Crystal  Case  Method  Remark  Result
SiMe4 adsorbed on bare MgO(100)  0.71 intact molecules per nm²  r2SCAN+rVV10  -  Bader charge on the adsorbate (net, positive for electron loss) -0.05 e; adsorption-induced vacuum level shift -0.11 eV
SiH2Cl2 adsorbed on Si-terminated MnP-type RhSi(011) (axes b < a < c) precovered with 4.4 CH2CHCH2 per nm²  1.58 nm² cell  rev-vdW-DF2  -  Bader charge on the adsorbate (net) 0.00 e; adsorbate-induced work function change -0.08 eV; highest harmonic vibrational frequency of the adsorbate 2219 cm⁻¹
SiH2I2 on Si-terminated CoSi2(111) with 1.8 preadsorbed PF3 per nm²  cell cross-section 1.12 nm^2  rev-vdW-DF2  -  Bader charge on the adsorbate (net) 0.05 e; adsorbate-induced work function change -0.27 eV; highest harmonic vibrational frequency of the adsorbate 2187 cm⁻¹
CO adsorbed on fluorinated monoclinic ZrO2(001), with 7.5 bridging F per nm²  coverage 0.93 per nm², intact  r2SCAN+rVV10  -  Bader charge on the adsorbate (net, positive for electron loss) 0.03 e; adsorption-induced vacuum level shift -0.28 eV
OH adsorbed on Si-terminated TaSi2(10-12) precovered with 11.8 O per nm²  1.53 nm² cell  rev-vdW-DF2  the surface itself rearranges; the layer rearranges into a lower form than its reference; the layer has a lower arrangement that the search missed  Bader charge on the adsorbate (net) -0.79 e; adsorbate-induced work function change -0.08 eV; highest harmonic vibrational frequency of the adsorbate 3718 cm⁻¹
adsorbed H atom on the Al-terminated RuAl(100) surface precovered with 6.5 CH3/nm²  cell cross-section 1.07 nm^2  rev-vdW-DF2  -  Bader charge on the adsorbate (net) -0.38 e; adsorbate-induced work function change -0.03 eV; highest harmonic vibrational frequency of the adsorbate 1829 cm⁻¹
Al(CH3)2Cl adsorbed on Al-terminated Al3Ta(110) precovered with 3.6 N(CH3)2 per nm²  1.4 nm² cell  rev-vdW-DF2  -  Bader charge on the adsorbate (net) -0.98 e; adsorbate-induced work function change 0.22 eV; highest harmonic vibrational frequency of the adsorbate 3041 cm⁻¹
Si2H6 adsorbed on Ru/Si-terminated CsCl-type RuSi(110) precovered with 3.1 PF3 per nm²  cell cross-section 0.97 nm^2  rev-vdW-DF2  an adsorbate has partly split; it may split as it lands  Bader charge on the adsorbate (net) 0.39 e; adsorbate-induced work function change -0.15 eV; highest harmonic vibrational frequency of the adsorbate 2176 cm⁻¹